compound  space group  case  functional  substitution energy E_sub [eV]
Y6AuAg5  P2/m  Hg substituting for Au, 1 in 4  HSE06  0.54